{"compound": "K3BiAs6Se12", "space_group": "P-3", "system": "neutral As vacancy, 44-atom cell, from the pure elements", "method": "r2SCAN+D3(BJ)", "formation enthalpy [eV]": 1.61}